[HSE06] orthorhombic intermetallic MnCo₂Sn₃ in No. 65 (remark: doubtful: it relaxed to a cell whose proportions differ from the given one's by over 8%): formation enthalpy = -0.12 eV/atom
[SOGGA] Sn3As2SeS5 in P1: cell volume per atom = 24.4 Å3/atom